Relaxed structures from a DFT study of the aqueous cleavage of the Si-O bond of SiF3-OSiH3 (a cluster model of SiO2) by HF; 1 further explicit water

They can include metastable forms and fragments. Learned potentials proposed many of the starting structures.

The reactants' complex (4 F, 6 H, 2 O and 2 Si atoms, singlet), relaxed in B3LYP-D4 in a continuum of water:
14
pbc="F F F"
F -0.658 -1.595 -1.322
Si -1.562 -0.301 -1.178
F -2.273 -0.135 -2.591
F -2.733 -0.618 -0.159
O -0.755 1.015 -0.851
Si 0.195 1.99 0.108
F -0.349 -0.763 1.434
O 1.896 -1.7 1.086
H 0.388 3.242 -0.654
H -0.509 2.261 1.377
H 1.494 1.326 0.339
H 0.556 -1.152 1.287
H 2.437 -1.069 0.583
H 1.873 -2.504 0.541

The products' complex (4 F, 6 H, 2 O and 2 Si atoms, singlet), relaxed in B3LYP-D4 in a continuum of water:
14
pbc="F F F"
F -1.069 1.771 -2.601
Si -0.513 1.76 -1.086
F 0.055 3.303 -1.191
F 0.928 1.172 -0.655
O -0.214 -1.324 1.008
Si 1.423 -1.611 1.258
F -1.568 2.103 0.085
O -1.065 -0.023 -1.038
H 1.988 -1.754 -0.098
H 1.587 -2.857 2.042
H 2.042 -0.476 1.98
H -0.808 -1.266 1.775
H -1.991 -0.227 -1.256
H -0.792 -0.571 -0.224

An intermediate (4 F, 6 H, 2 O and 2 Si atoms, singlet), relaxed in B3LYP-D4 in a continuum of water:
14
pbc="F F F"
F 0.471 -1.584 -2.282
Si 0.887 -1.103 -0.782
F -0.212 -2.177 -0.117
F 1.986 -0.002 -1.443
O 0.072 0.182 -0.034
Si 0.422 1.836 -0.135
F 2.11 -1.865 -0.022
O -1.89 -0.323 1.414
H 0.323 2.295 -1.535
H 1.752 2.117 0.44
H -0.633 2.472 0.686
H -2.601 -0.75 0.896
H -1.642 -0.94 2.13
H -1.045 -0.157 0.782

An intermediate (4 F, 6 H, 2 O and 2 Si atoms, singlet), relaxed in B3LYP-D4 in a continuum of water:
14
pbc="F F F"
F 1.372 -1.817 -0.346
Si 0.794 -1.214 1.035
F 1.584 -0.037 1.824
F 1.503 -2.386 1.955
O 0.033 0.158 0.048
Si 0.352 1.836 0.088
F -0.699 -1.658 1.455
O -1.629 -0.702 -1.613
H -0.51 2.389 -0.974
H 1.782 2.048 -0.206
H -0.019 2.358 1.417
H -1.378 -0.492 -2.529
H -2.51 -0.311 -1.492
H -0.673 -0.172 -0.662
